DFT results

* gas-phase silyl-transfer TS leading from the reactants WO<sub>2</sub>Cl<sub>2</sub> and SiH<sub>2</sub>Cl<sub>2</sub> to the products WO<sub>2</sub>(SiHCl<sub>2</sub>)Cl and HCl, singlet pathway: ωB97X-D3(BJ) modulus of the imaginary frequency ω‡ 530 cm-1, d(W–H) of the additional bond between the reactants 2.06 Å, order of the additional tungsten-hydrogen bond between the two reacting species from Mayer analysis 0.16, sum of Hirshfeld atomic charges Σq over the fragment from reactant 1 -0.08 e
* transition state for the gas-phase ligand-exchange reaction Ga(CH<sub>3</sub>)<sub>3</sub> + SiCl(CH<sub>3</sub>)<sub>3</sub> → Ga(CH<sub>3</sub>)<sub>2</sub>Cl + Si(CH<sub>3</sub>)<sub>4</sub>, singlet pathway: ωB97X-D3(BJ) modulus of the imaginary frequency ω‡ 238 cm-1, d(Ga–Si) of the additional bond between the reactants 2.89 Å, order of the additional gallium-silicon bond between the two reacting species from Mayer analysis 0.13, sum of Hirshfeld atomic charges Σq over the fragment from reactant 1 -0.03 e